Calculated properties

- Y2Sc2InN5 (C2/m): SCAN+rVV10 (remark: doubtful: it includes the strain energy of another functional's geometry) configurational energy (Imm2 ordering taken as zero) -6.295 meV/atom
- Li2SnTe3 (#8), Cm ordered phase: HSE06 configurational energy (Imm2 ordering taken as zero) 84.74 meV/atom
- Ag3Pd5 (#8): r2SCAN+D3(BJ) (remark: doubtful: it includes the strain energy of another functional's geometry) configurational energy (Imm2 ordering taken as zero) -3.783 meV/atom
- CsBH2F2 (#115), Pmm2 site ordering, fraction of unlike pairs = 0%: r2SCAN configurational energy (Imm2 ordering taken as zero) -74.58 meV/atom
- RbKMg2BiSb (#25): B1WC (remark: doubtful: it includes the strain energy of another functional's geometry) configurational energy (Imm2 ordering taken as zero) 0.834 meV/atom
- ordered PbSe0.75Te0.25 (#65): r2SCAN configurational energy (Imm2 ordering taken as zero) -6.806 meV/atom
- Cu2SiSe3 (#8), Cm site ordering, fraction of unlike pairs = 50%: WC (remark: doubtful: it includes the strain energy of another functional's geometry) configurational energy (Imm2 ordering taken as zero) 82.95 meV/atom
- MgCdHgS3 (C2221): r2SCAN+rVV10 (remark: doubtful: it includes the strain energy of another functional's geometry) configurational energy (Imm2 ordering taken as zero) -0.425 meV/atom
- ZrTi2Pd5 (#99): PET-OMAD-S (machine-learned potential) configurational energy (Imm2 ordering taken as zero) 6.106 meV/atom
- Ag2GeS3 (#8): SOGGA (remark: doubtful: it includes the strain energy of another functional's geometry) configurational energy (Imm2 ordering taken as zero) 104.7 meV/atom
- ordered W0.75Mo0.25N (#42): BLYP (remark: doubtful: it includes the strain energy of another functional's geometry) configurational energy (Imm2 ordering taken as zero) 1.544 meV/atom
- Na3BrI2 (#9): PBEsol+D3(BJ) (remark: doubtful: it includes the strain energy of another functional's geometry) configurational energy (Imm2 ordering taken as zero) -0.729 meV/atom